Simulation summary

H2K2STe (space group Cm) by RPA@r2SCAN (remark: doubtful: it includes the strain energy of another functional's geometry) → energy relative to the composition-weighted average of KHTe and KHS in their P1 forms 8.525 meV atom⁻¹
H4K4S3Te (space group P1) by r2SCAN meta-GGA (remark: doubtful) → energy relative to the composition-weighted average of KHTe and KHS in their P1 forms 9.847 meV atom⁻¹